Computed values

Q: What does r²SCAN+rVV10 give for amorphous Sb24Ge23In15Te38 (remark: a learned potential made the glass)?
A: The mass density is 5.867 g/cm³, the elastic modulus is 32.8 GPa, the average coordination number is 3.22, the mean bond distance is 2.808 angstrom and the formation energy is -0.0275 eV atom⁻¹.

Q: What does r²SCAN with HSE06's shift give for a-In0.42Zn0.25Sn0.2Zr0.13Ox (remark: a learned potential made the glass)?
A: The n at 633 nm is 2.078.

Q: What does r²SCAN+D3 give for amorphous Ge22Sb6Te72 (remark: a learned potential made the glass)?
A: The formation energy is 0.0540 eV atom⁻¹.

Task: estimate the r²SCAN with HSE06's shift result for a-Zn0.57In0.3W0.13Ox (remark: a learned potential made the glass).
Answer: theoretical band gap energy by the Tauc method 2.87 eV and n at 633 nm 2.077

Q: What does r2SCAN give for tungsten-nickel metallic glass (80 at.% W and 20 at.% Ni) (remark: a learned potential made the glass)?
A: The mass density is 17.37 g/cm³, the average coordination number is 12.7, the mean bond distance is 2.806 angstrom and the formation energy is 0.327 eV atom⁻¹.

Task: estimate the r2SCAN result for a-Ge0.39Se0.31Si0.3 (remark: a learned potential made the glass).
Answer: ε_s 17.2

Q: What does r²SCAN+rVV10 give for a-S0.54Sb0.46 (remark: a learned potential made the glass)?
A: The mass density is 4.273 g/cm³, the elastic modulus is 20.2 GPa, the average coordination number is 2.51, the mean bond distance is 2.543 angstrom and the formation energy is -0.166 eV atom⁻¹.

Q: What does r²SCAN+rVV10 give for amorphous Hf67Sc33 oxynitride with 23% N (remark: a learned potential made the glass)?
A: The mass density is 7.983 g/cm³, the elastic modulus is 142 GPa, the mean coordination of the cations is 5.94, the mean bond distance is 2.118 angstrom and the formation energy is -3.25 eV atom⁻¹.

Q: What does r²SCAN with HSE06's shift give for a-Al0.37Hf0.36Si0.27Ox (remark: a learned potential made the glass)?
A: The theoretical band gap energy by the Tauc method is 5.82 eV and the n at 633 nm is 1.793.

Task: estimate the r2SCAN result for a-S0.55Sb0.45 (remark: a learned potential made the glass).
Answer: ε_s 22.2

Q: What does r2SCAN give for amorphous B56Si23Ca21 oxide (remark: a learned potential made the glass)?
A: The ε_s is 5.65.

Q: What does r2SCAN give for a-S0.56Se0.23Ge0.14As0.07 (remark: a learned potential made the glass)?
A: The ε_s is 6.11.

Q: What does r²SCAN with HSE06's shift give for amorphous In14Sb5Te73S8 (remark: a learned potential made the glass)?
A: The n at 1550 nm is 4.680.

Q: What does a learned potential give for amorphous silicon scandium oxynitride (Si0.89Sc0.11O1.184N0.507)?
A: The mass density is 2.650 g/cm³, the total atomic number density is 76.72 atoms/nm³ and the average cation CN is 4.129.

Q: What does r²SCAN with HSE06's shift give for a-Ge0.37S0.3Ga0.2Te0.13 (remark: a learned potential made the glass; this method failed a lab check: Tauc gap, between like materials)?
A: The theoretical band gap energy by the Tauc method is 0.865 eV.

Task: estimate the r²SCAN+rVV10 result for amorphous Ge19As17Se64 (remark: a learned potential made the glass).
Answer: mass density 4.160 g/cm³, elastic modulus 13.2 GPa, average coordination number 2.54, mean bond distance 2.397 angstrom and formation energy -0.132 eV atom⁻¹

Q: What does r²SCAN with HSE06's shift give for amorphous In38Sn24Al21Zr17 oxide (remark: a learned potential made the glass)?
A: The theoretical band gap energy by the Tauc method is 3.27 eV and the n at 633 nm is 2.014.

Q: What does r²SCAN with HSE06's shift give for amorphous Si43Al37Ca20 oxynitride with 37% N (remark: a learned potential made the glass)?
A: The theoretical band gap energy by the Tauc method is 5.06 eV and the n at 633 nm is 1.789.

Q: What does r²SCAN with HSE06's shift give for a-Si0.58Al0.36P0.06Ox (remark: a learned potential made the glass)?
A: The theoretical band gap energy by the Tauc method is 6.64 eV and the n at 633 nm is 1.499.

Task: estimate the r²SCAN+rVV10 result for amorphous Zr63Hf20La17 oxide (remark: a learned potential made the glass).
Answer: mass density 6.396 g/cm³, elastic modulus 129 GPa, mean coordination of the cations 6.58, mean bond distance 2.200 angstrom and formation energy -3.71 eV atom⁻¹

Task: estimate the r2SCAN result for a-Zn0.72Ga0.2Al0.08Ox (remark: a learned potential made the glass).
Answer: ε_s 11.8

Q: What does r²SCAN+rVV10 give for amorphous silicon boron oxynitride (Si0.59B0.41O1.013N0.522) (remark: a learned potential made the glass)?
A: The mass density is 2.274 g/cm³, the elastic modulus is 89.0 GPa, the mean coordination of the cations is 3.53, the mean bond distance is 1.579 angstrom and the formation energy is -2.08 eV atom⁻¹.

Q: What does r2SCAN give for a-Se0.67Si0.33 (remark: a learned potential made the glass)?
A: The ε_s is 5.82.

Task: estimate the r2SCAN result for a-In0.34Mg0.3Zn0.25Ga0.11Ox (remark: a learned potential made the glass).
Answer: ε_s 12.9